First-principles data

Task: estimate the r²SCAN result for Li$_{Zn}$–V$_{O}$ in InGaZnO$_{4}$ [P2/m] (Ga and Zn ordered in rows, charge -1, on the O site with 1 Zn at 1.98 Å and 3 In at 2.15 to 2.17 Å) (remark: the vacancy's electrons may be shared out unevenly).
Answer: mean Bader charge on 2 Ga atoms at 3.4 Å from the defect centre 1.92 e, Bader effective charge of an individual O atom at a distance of 3.7 Å from the defect center -1.27 e, mean Bader charge on 2 Ga atoms at 3.8 Å from the defect centre 1.92 e, mean Bader charge on 2 O atoms at 3.9 Å from the defect centre -1.30 e and Bader effective charge of an individual Zn atom at a distance of 3.9 Å from the defect center 1.33 e